DFT results

| formula | case | method | remark | result |
|---|---|---|---|---|
| Si(001) surface with a 2×1 surface unit cell and H termination | reaction BCl3(g) + H* → BCl2* + HCl(g) (exchange with a surface group; the two bonds swap partners) at a surface Ge atom next to Ge, in-plane supercell area 2.36 nm² | rev-vdW-DF2//r2SCAN+rVV10 | not checked against measurements | activation barrier (from the adsorbed state) 1.29 eV; transition-state energy (relative to the separated reactants) 1.04 eV; reverse barrier (from the adsorbed products) 0.69 eV; overall barrier (largest rise from any state to a later one, desorption included) 1.29 eV |
| (0001) face of alpha-quartz SiO2 bearing 9.7 geminal silanols per square nanometer | etch step (*O)2SiF2 + MeOH(g) → (*O)SiF2(OCH3) + *OH (MeOH breaking the Si-O back bond), A_cell = 1.44 nm² | HSE06-D3(BJ)//r2SCAN+rVV10 with a ωB97M-V cluster correction | r2SCAN+rVV10 missed its lab check on barriers; a higher saddle may lie on the way | activation barrier (from the adsorbed state) 1.39 eV; transition-state energy (relative to the separated reactants) 0.62 eV; reverse barrier 0.86 eV |
| Si(110), with one H on each top Si atom | reaction Si-H* + SiMe3(NMe2) → Si-SiMe3* + HNMe2 (SiMe3(NMe2) = (dimethylamino)trimethylsilane), 1.25 nm² cell | HSE06-D3(BJ)//r2SCAN+rVV10 | r2SCAN+rVV10 missed its lab check on barriers; a higher saddle may lie on the way; the saddle covers only part of the step | activation barrier (from the adsorbed state) 1.56 eV; transition-state energy (relative to the separated reactants) 1.04 eV |
| fluorinated monoclinic HfO2(-111) surface at a F coverage of 18.3 nm⁻² | ligand transfer F* + AlCl(CH3)2 → CH3* + AlFCl(CH3), which hands CH3 to a top Hf atom (originally bonded to 5 F and 3 O; already with 2 CH3 in place of as many F), 1.31 nm² slab cell | r2SCAN+rVV10 | this method missed its lab check on barriers; a higher saddle may lie on the way; a surface atom is also pulled from its site; the barrier may be largely the molecule's release from another site; the starting surface has a lower form; the surface is metastable, as it has a lower form | activation barrier (from the adsorbed state) 1.46 eV; transition-state energy (relative to the separated reactants) 0.04 eV; reverse barrier (from the adsorbed products) 1.14 eV; overall barrier (largest rise from any state to a later one, desorption included) 2.62 eV |
| β-Si3N4(0001) bearing 6.0 NH2 groups and 6.0 NH groups per nm² | reaction N-H* + N-Si(SiCl3)Cl2* → (N)2Si(SiCl3)Cl* + HCl (later ligand exchange; following N-H* + Si2Cl6 → N-Si(SiCl3)Cl2* + HCl; the grafted Si is bonded to one NH of the surface; SiCl3 = trichlorosilyl), in-plane supercell area 1.50 nm² | rev-vdW-DF2//r2SCAN+rVV10 | r2SCAN+rVV10 missed its lab check on barriers; may be largely strain; the saddle may be that of another motion | activation barrier 1.54 eV |
| W(110) with a terrace Cl density of 3.5 per nm² | etch step *WCl4 + *Cl → WCl5(g) (the W is an adatom, and takes Cl from the terrace), 1.13 nm² slab cell | r2SCAN+rVV10 | not checked against measurements | activation barrier (from the start of the path) 0.99 eV; reverse barrier (from an intermediate) 0.43 eV |
| α-AlF3(01-12) at its fivefold site | ligand transfer F* + SiHCl(CH3)2 → Cl* + SiHF(CH3)2, which hands Cl to a top Al atom (originally bonded to 5 F), 1.92 nm² cell | RPBE//r2SCAN+rVV10 | r2SCAN+rVV10 missed its lab check on barriers | activation barrier (from the adsorbed state) 0.77 eV; transition-state energy (relative to the separated reactants) 0.72 eV; reverse barrier (from the adsorbed products) 0.43 eV |
| fluorinated α-Al2O3 (0001) surface with an F coverage of 10.2 nm⁻² | ligand transfer F* + SiHCl(CH3)2 → Cl* + SiHF(CH3)2, which hands Cl to a top Al atom (originally bonded to 2 O and 2 F), 1.37 nm² slab cell | RPBE//r2SCAN+rVV10 | r2SCAN+rVV10 missed its lab check on barriers; the starting site has a lower form | activation barrier (from the adsorbed state) 0.50 eV; transition-state energy (relative to the separated reactants) 0.64 eV; reverse barrier (from the adsorbed products) 0.44 eV; overall barrier (largest rise from any state to a later one, desorption included) 0.64 eV |